Calculated properties

formula & space group & theory & average distance from the Ag site to its 8 nearest neighbors [angstrom] \\
\hline
K3AgZn2Se4 & Cm & DFT (r2SCAN) & 3.284 \\